Relaxed structures from a DFT study of CO2 adsorbed on Rh(211) precovered with 7.5 O per nm²

They can include metastable forms and reference structures, such as a clean host or a free molecule. Learned potentials proposed many of the starting structures, and made any amorphous part.

A slab (CO10Rh72), relaxed in rev-vdW-DF2 with the first 36 atoms held:
83
Lattice="10.4379 0 0 -2.0876 10.227 0 0 0 25" pbc="T T F"
Rh 9.394 0.852 6
Rh 7.307 2.557 6
Rh 5.219 4.261 6
Rh 3.131 5.966 6
Rh 1.044 7.67 6
Rh -1.044 9.375 6
Rh 3.479 0 6.778
Rh 1.392 1.704 6.778
Rh -0.696 3.409 6.778
Rh 7.654 5.114 6.778
Rh 5.567 6.818 6.778
Rh 3.479 8.523 6.778
Rh 5.915 0.852 7.556
Rh 3.827 2.557 7.556
Rh 1.74 4.261 7.556
Rh -0.348 5.966 7.556
Rh 8.002 7.67 7.556
Rh 5.915 9.375 7.556
Rh 0 0 8.334
Rh 8.35 1.704 8.334
Rh 6.263 3.409 8.334
Rh 4.175 5.114 8.334
Rh 2.088 6.818 8.334
Rh 0 8.523 8.334
Rh 2.436 0.852 9.112
Rh 0.348 2.557 9.112
Rh 8.698 4.261 9.112
Rh 6.611 5.966 9.112
Rh 4.523 7.67 9.112
Rh 2.436 9.375 9.112
Rh 6.959 0 9.89
Rh 4.871 1.704 9.89
Rh 2.783 3.409 9.89
Rh 0.696 5.114 9.89
Rh -1.392 6.818 9.89
Rh 6.959 8.523 9.89
Rh 9.405 0.858 10.603
Rh 7.302 2.545 10.617
Rh -1.046 9.358 10.632
Rh 5.216 4.235 10.674
Rh 3.14 5.956 10.684
Rh 1.033 7.659 10.704
Rh 1.398 1.701 11.415
Rh 9.734 3.408 11.412
Rh 7.637 5.099 11.383
Rh 3.472 8.522 11.417
Rh 1.38 10.205 11.415
Rh 5.538 6.792 11.481
Rh 5.918 0.824 12.174
Rh 3.794 2.555 12.155
Rh 1.74 4.286 12.159
Rh -0.337 5.95 12.184
Rh 7.988 7.682 12.168
Rh 5.928 9.373 12.204
Rh -0.002 0.063 12.903
Rh 8.396 1.687 12.874
Rh 6.318 3.306 13.011
Rh 4.258 5.038 13.123
Rh 2.075 6.795 13.086
Rh -0.084 8.532 13.09
Rh 2.396 0.857 13.732
Rh 0.304 2.531 13.723
Rh 8.667 4.218 13.713
Rh 6.626 5.947 13.75
Rh 4.562 7.646 13.808
Rh 2.411 9.417 13.864
Rh 0.616 5.073 14.486
Rh 7.133 0.293 14.616
Rh 4.74 1.788 14.602
Rh 2.634 3.452 14.634
Rh 9.013 6.693 14.558
Rh 7.232 8.746 14.627
O 2.789 7.638 14.718
O 6.652 2.192 14.768
O -1.218 8.592 14.826
O 4.434 3.961 14.871
O 3.57 0.343 15.244
O 7.841 5.245 15.2
O 5.41 8.736 15.278
O 0.871 3.347 15.452
O 0.977 6.605 16.972
C 1.635 7.527 17.279
O 2.28 8.44 17.61

A slab (CO10Rh72), relaxed in rev-vdW-DF2 with the first 36 atoms held:
83
Lattice="10.4379 0 0 -2.0876 10.227 0 0 0 25" pbc="T T F"
Rh 9.394 0.852 6
Rh 7.307 2.557 6
Rh 5.219 4.261 6
Rh 3.131 5.966 6
Rh 1.044 7.67 6
Rh -1.044 9.375 6
Rh 3.479 0 6.778
Rh 1.392 1.704 6.778
Rh -0.696 3.409 6.778
Rh 7.654 5.114 6.778
Rh 5.567 6.818 6.778
Rh 3.479 8.523 6.778
Rh 5.915 0.852 7.556
Rh 3.827 2.557 7.556
Rh 1.74 4.261 7.556
Rh -0.348 5.966 7.556
Rh 8.002 7.67 7.556
Rh 5.915 9.375 7.556
Rh 0 0 8.334
Rh 8.35 1.704 8.334
Rh 6.263 3.409 8.334
Rh 4.175 5.114 8.334
Rh 2.088 6.818 8.334
Rh 0 8.523 8.334
Rh 2.436 0.852 9.112
Rh 0.348 2.557 9.112
Rh 8.698 4.261 9.112
Rh 6.611 5.966 9.112
Rh 4.523 7.67 9.112
Rh 2.436 9.375 9.112
Rh 6.959 0 9.89
Rh 4.871 1.704 9.89
Rh 2.783 3.409 9.89
Rh 0.696 5.114 9.89
Rh -1.392 6.818 9.89
Rh 6.959 8.523 9.89
Rh 7.288 2.554 10.627
Rh 1.026 7.668 10.629
Rh 9.365 0.846 10.678
Rh 5.194 4.278 10.664
Rh 3.102 5.96 10.678
Rh -1.069 9.391 10.665
Rh 9.735 3.39 11.388
Rh 7.663 5.101 11.427
Rh 3.472 8.504 11.391
Rh 1.401 10.213 11.429
Rh 1.363 1.678 11.455
Rh 5.538 6.792 11.455
Rh 5.918 0.855 12.157
Rh 3.846 2.549 12.171
Rh 1.758 4.228 12.157
Rh -0.345 5.968 12.156
Rh 8.021 7.664 12.171
Rh 5.932 9.341 12.157
Rh 6.239 3.467 12.933
Rh -0.025 8.579 12.936
Rh 8.26 1.783 13.015
Rh 1.997 6.898 13.016
Rh 10.386 0.035 13.115
Rh 4.125 5.15 13.114
Rh 2.45 0.782 13.725
Rh 0.383 2.552 13.744
Rh 6.627 5.899 13.722
Rh 4.56 7.668 13.747
Rh 8.776 4.273 13.752
Rh 2.514 9.39 13.759
Rh 5.184 1.739 14.636
Rh 2.999 3.249 14.65
Rh 0.898 4.985 14.621
Rh -1.088 6.845 14.635
Rh 5.077 10.098 14.622
Rh 7.178 8.359 14.658
O 9.244 0.015 14.85
O 7.125 1.868 14.772
O 2.979 5.133 14.843
O 0.848 6.98 14.769
O -0.428 3.626 15.196
O 3.75 8.743 15.201
O 3.35 1.468 15.329
O 7.515 6.573 15.342
O 5.849 4.041 16.876
C 6.953 4.209 17.232
O 8.05 4.373 17.596

A slab (CO10Rh72), relaxed in rev-vdW-DF2 with the first 36 atoms held:
83
Lattice="10.4379 0 0 -2.0876 10.227 0 0 0 25" pbc="T T F"
Rh 9.394 0.852 6
Rh 7.307 2.557 6
Rh 5.219 4.261 6
Rh 3.131 5.966 6
Rh 1.044 7.67 6
Rh -1.044 9.375 6
Rh 3.479 0 6.778
Rh 1.392 1.704 6.778
Rh -0.696 3.409 6.778
Rh 7.654 5.114 6.778
Rh 5.567 6.818 6.778
Rh 3.479 8.523 6.778
Rh 5.915 0.852 7.556
Rh 3.827 2.557 7.556
Rh 1.74 4.261 7.556
Rh -0.348 5.966 7.556
Rh 8.002 7.67 7.556
Rh 5.915 9.375 7.556
Rh 0 0 8.334
Rh 8.35 1.704 8.334
Rh 6.263 3.409 8.334
Rh 4.175 5.114 8.334
Rh 2.088 6.818 8.334
Rh 0 8.523 8.334
Rh 2.436 0.852 9.112
Rh 0.348 2.557 9.112
Rh 8.698 4.261 9.112
Rh 6.611 5.966 9.112
Rh 4.523 7.67 9.112
Rh 2.436 9.375 9.112
Rh 6.959 0 9.89
Rh 4.871 1.704 9.89
Rh 2.783 3.409 9.89
Rh 0.696 5.114 9.89
Rh -1.392 6.818 9.89
Rh 6.959 8.523 9.89
Rh 7.289 2.554 10.627
Rh 1.026 7.668 10.628
Rh 9.365 0.846 10.678
Rh 5.194 4.278 10.665
Rh 3.102 5.96 10.678
Rh -1.069 9.392 10.664
Rh 9.735 3.39 11.39
Rh 7.664 5.1 11.427
Rh 3.472 8.504 11.39
Rh 1.4 10.213 11.428
Rh 1.363 1.679 11.456
Rh 5.538 6.793 11.455
Rh 5.917 0.854 12.156
Rh 3.847 2.549 12.171
Rh 1.759 4.228 12.159
Rh -0.344 5.967 12.157
Rh 8.021 7.665 12.171
Rh 5.932 9.342 12.157
Rh 6.24 3.467 12.934
Rh -0.025 8.578 12.935
Rh 8.26 1.783 13.014
Rh 1.998 6.896 13.016
Rh 10.386 0.036 13.115
Rh 4.126 5.151 13.115
Rh 2.45 0.78 13.725
Rh 0.383 2.553 13.745
Rh 6.631 5.9 13.72
Rh 4.56 7.668 13.746
Rh 8.776 4.272 13.758
Rh 2.511 9.389 13.757
Rh 5.183 1.738 14.634
Rh 2.995 3.244 14.647
Rh 0.902 4.984 14.626
Rh -1.083 6.845 14.635
Rh 5.078 10.098 14.623
Rh 7.181 8.358 14.659
O 9.243 0.015 14.849
O 7.122 1.867 14.766
O 0.854 6.978 14.77
O 2.989 5.129 14.855
O -0.426 3.628 15.201
O 3.747 8.747 15.196
O 3.349 1.465 15.33
O 7.521 6.571 15.341
O 5.447 4.299 16.965
C 5.206 5.436 17.107
O 4.964 6.569 17.257

A slab (CO10Rh72), relaxed in rev-vdW-DF2 with the first 36 atoms held:
83
Lattice="10.4379 0 0 -2.0876 10.227 0 0 0 25" pbc="T T F"
Rh 9.394 0.852 6
Rh 7.307 2.557 6
Rh 5.219 4.261 6
Rh 3.131 5.966 6
Rh 1.044 7.67 6
Rh -1.044 9.375 6
Rh 3.479 0 6.778
Rh 1.392 1.704 6.778
Rh -0.696 3.409 6.778
Rh 7.654 5.114 6.778
Rh 5.567 6.818 6.778
Rh 3.479 8.523 6.778
Rh 5.915 0.852 7.556
Rh 3.827 2.557 7.556
Rh 1.74 4.261 7.556
Rh -0.348 5.966 7.556
Rh 8.002 7.67 7.556
Rh 5.915 9.375 7.556
Rh 0 0 8.334
Rh 8.35 1.704 8.334
Rh 6.263 3.409 8.334
Rh 4.175 5.114 8.334
Rh 2.088 6.818 8.334
Rh 0 8.523 8.334
Rh 2.436 0.852 9.112
Rh 0.348 2.557 9.112
Rh 8.698 4.261 9.112
Rh 6.611 5.966 9.112
Rh 4.523 7.67 9.112
Rh 2.436 9.375 9.112
Rh 6.959 0 9.89
Rh 4.871 1.704 9.89
Rh 2.783 3.409 9.89
Rh 0.696 5.114 9.89
Rh -1.392 6.818 9.89
Rh 6.959 8.523 9.89
Rh 7.288 2.554 10.628
Rh 1.026 7.668 10.627
Rh 9.365 0.847 10.678
Rh 5.194 4.278 10.664
Rh 3.102 5.96 10.678
Rh -1.069 9.392 10.665
Rh 9.734 3.39 11.39
Rh 7.663 5.1 11.428
Rh 3.472 8.504 11.39
Rh 1.401 10.214 11.427
Rh 1.363 1.679 11.455
Rh 5.538 6.792 11.456
Rh 5.918 0.853 12.157
Rh 3.846 2.551 12.171
Rh 1.757 4.228 12.157
Rh -0.346 5.968 12.156
Rh 8.022 7.663 12.171
Rh 5.934 9.341 12.159
Rh 6.238 3.464 12.935
Rh -0.023 8.581 12.934
Rh 8.261 1.783 13.016
Rh 1.998 6.897 13.015
Rh 10.389 0.037 13.115
Rh 4.123 5.149 13.115
Rh 2.455 0.786 13.719
Rh 0.384 2.554 13.745
Rh 6.625 5.894 13.725
Rh 4.558 7.667 13.745
Rh 8.774 4.275 13.757
Rh 2.513 9.386 13.758
Rh 5.179 1.732 14.635
Rh 0.902 4.984 14.623
Rh -1.08 6.851 14.633
Rh 7.17 8.357 14.647
Rh 5.077 10.098 14.626
Rh 3.005 3.244 14.659
O 7.117 1.864 14.77
O 2.98 5.128 14.849
O 0.858 6.98 14.766
O 9.251 0.015 14.855
O -0.429 3.633 15.196
O 3.749 8.742 15.201
O 3.346 1.457 15.34
O 7.524 6.579 15.33
O -0.816 9.414 16.967
C 1.034 0.325 17.11
O 0.796 1.459 17.261

A slab (O8Rh72), relaxed in rev-vdW-DF2 with the first 36 atoms held:
80
Lattice="10.4379 0 0 -2.0876 10.227 0 0 0 25" pbc="T T F"
Rh 9.394 0.852 6
Rh 7.307 2.557 6
Rh 5.219 4.261 6
Rh 3.131 5.966 6
Rh 1.044 7.67 6
Rh -1.044 9.375 6
Rh 3.479 0 6.778
Rh 1.392 1.704 6.778
Rh -0.696 3.409 6.778
Rh 7.654 5.114 6.778
Rh 5.567 6.818 6.778
Rh 3.479 8.523 6.778
Rh 5.915 0.852 7.556
Rh 3.827 2.557 7.556
Rh 1.74 4.261 7.556
Rh -0.348 5.966 7.556
Rh 8.002 7.67 7.556
Rh 5.915 9.375 7.556
Rh 0 0 8.334
Rh 8.35 1.704 8.334
Rh 6.263 3.409 8.334
Rh 4.175 5.114 8.334
Rh 2.088 6.818 8.334
Rh 0 8.523 8.334
Rh 2.436 0.852 9.112
Rh 0.348 2.557 9.112
Rh 8.698 4.261 9.112
Rh 6.611 5.966 9.112
Rh 4.523 7.67 9.112
Rh 2.436 9.375 9.112
Rh 6.959 0 9.89
Rh 4.871 1.704 9.89
Rh 2.783 3.409 9.89
Rh 0.696 5.114 9.89
Rh -1.392 6.818 9.89
Rh 6.959 8.523 9.89
Rh 9.405 0.857 10.603
Rh 7.302 2.545 10.617
Rh -1.045 9.357 10.631
Rh 5.216 4.235 10.674
Rh 3.141 5.957 10.685
Rh 1.034 7.659 10.705
Rh 1.398 1.7 11.415
Rh 9.735 3.408 11.413
Rh 7.636 5.099 11.383
Rh 3.471 8.522 11.418
Rh 1.38 10.204 11.416
Rh 5.538 6.792 11.482
Rh 5.917 0.823 12.174
Rh 3.794 2.554 12.155
Rh 1.742 4.285 12.155
Rh -0.337 5.95 12.183
Rh 7.988 7.682 12.168
Rh 5.927 9.373 12.203
Rh -0.002 0.062 12.903
Rh 8.396 1.687 12.874
Rh 6.318 3.307 13.01
Rh 4.258 5.039 13.123
Rh 2.074 6.795 13.094
Rh -0.084 8.533 13.09
Rh 2.397 0.858 13.733
Rh 0.303 2.525 13.726
Rh 8.666 4.216 13.713
Rh 6.629 5.949 13.751
Rh 4.561 7.645 13.81
Rh 2.41 9.414 13.873
Rh 0.612 5.067 14.472
Rh 7.131 0.294 14.614
Rh 4.741 1.789 14.601
Rh 2.632 3.456 14.633
Rh 9.024 6.691 14.56
Rh 7.228 8.74 14.621
O 2.791 7.64 14.721
O 6.652 2.194 14.768
O -1.224 8.592 14.822
O 4.433 3.961 14.868
O 3.57 0.347 15.245
O 7.844 5.247 15.2
O 5.409 8.738 15.279
O 0.868 3.355 15.454
